First-principles data

r2SCAN+rVV10 gives monoclinic Ta3TeSe5 [No. 8] a magnetic moment of 0.0 μB per atom.

r2SCAN meta-GGA predicts that LiSrH2I [P4mm] has a magnetic moment of 0.0 μB per atom.

r2SCAN+rVV10 gives Hf2TiS6 [P-31m] a magnetic moment of 0.0 μB per atom.

r2SCAN meta-GGA gives trigonal dititanium carbide [No. 166] a magnetic moment of 0.0 μB per atom.

r2SCAN meta-GGA predicts that trigonal SnNiCoSb [No. 156] has a magnetic moment of 0.0 μB per atom.

r2SCAN meta-GGA gives orthorhombic ZnPdY [No. 62] a magnetic moment of 0.0 μB per atom.

r2SCAN meta-GGA predicts that Be8B3 [I4/mmm] has a magnetic moment of 0.0 μB per atom.

r2SCAN meta-GGA predicts that rock-salt YAs [Fm-3m] has a magnetic moment of 0.0 μB per atom.

r2SCAN meta-GGA predicts that orthorhombic RbCsPo2O5 [No. 38] has a magnetic moment of 0.0 μB per atom.

r2SCAN+rVV10 gives trigonal Ga2Mg3As4 [No. 164] a magnetic moment of 0.0 μB per atom.

r2SCAN+D4 predicts that defect chalcopyrite cadmium selenogallate has a magnetic moment of 0.0 μB per atom.

r2SCAN+rVV10 predicts that orthorhombic Cu4RbS3 [No. 63] has a magnetic moment of 0.0 μB per atom.

r2SCAN meta-GGA predicts that cubic GaTl2KF6 [No. 225] has a magnetic moment of 0.0 μB per atom.

r2SCAN meta-GGA gives tetragonal InCuPd2 [No. 139] a magnetic moment of 0.0 μB per atom.

r2SCAN meta-GGA predicts that orthorhombic BiAuLi2 [No. 63] has a magnetic moment of 0.0 μB per atom.

r2SCAN+D4 predicts that monoclinic NbTe4I [No. 12] has a magnetic moment of 0.0 μB per atom.

r2SCAN meta-GGA predicts that tetragonal Ti2O3F [No. 123] has a magnetic moment of 0.0 μB per atom.

HSE06 hybrid DFT predicts that trigonal WTiBaO6 [No. 149] has a magnetic moment of 0.0 μB per atom.

r2SCAN meta-GGA gives Na4IrGe [P4/nmm] a magnetic moment of 0.0 μB per atom.

r2SCAN meta-GGA gives TiCrC2 [R-3m] a magnetic moment of 0.4 μB per atom.

r2SCAN meta-GGA gives YRu2B2 [P6222] a magnetic moment of 0.0 μB per atom.

r2SCAN+rVV10 gives Bi2O2S [Cmce] a magnetic moment of 0.0 μB per atom.

r2SCAN+D3 gives monoclinic BiTaO4 (bismuth orthotantalate) [No. 15] a magnetic moment of 0.0 μB per atom.

r2SCAN+rVV10 gives sodalite (Al3Na4Si3O12Cl) a magnetic moment of 0.0 μB per atom.